crystal  symmetry  case  method  energy of substitution [eV]
Ba2ZnO3  C2/c  substitutional gold on the zinc site, 1-in-4 replacement  GGA-PBEsol  3.52